DFT results

r2SCAN+rVV10 gives glassy AsS (atomic ratio As:S = 24:76) (remark: a learned potential made the glass) an average Born effective charge of As of 1.78 e and an average Born effective charge of S of -0.56 e.